1. a single Sn adatom at an A step (with a square microfacet) of Pt(111): RPBE (remark: the same calculation in r2SCAN+rVV10 missed its lab check on metal adatoms) adatom adsorption energy at the lower step edge, referenced to the isolated atom (negative if bound) -4.997 eV
2. one Mn adatom at the A step of Os(0001), the step with a square microfacet: r2SCAN+rVV10 (remark: this method missed its lab check on metal adatoms) adatom adsorption energy at the lower step edge, referenced to the isolated atom (negative if bound) -4.813 eV
3. one Co adatom at the triangular-microfaceted B step of the Ni(111) surface: RPBE (remark: the same calculation in r2SCAN+rVV10 missed its lab check on metal adatoms; the adatom is metastable, as it's lower once it enters or rearranges the surface) adatom adsorption energy at the lower step edge, referenced to the isolated atom (negative if bound) -3.761 eV
4. single Mo adatom at a close-packed step of Al(100): GGA-PBEsol (remark: the same calculation in r2SCAN+rVV10 missed its lab check on metal adatoms; the adatom is metastable, as it's lower once it enters or rearranges the surface; functionals disagree on its spin) adatom adsorption energy at the lower step edge, referenced to the isolated atom (negative if bound) -5.009 eV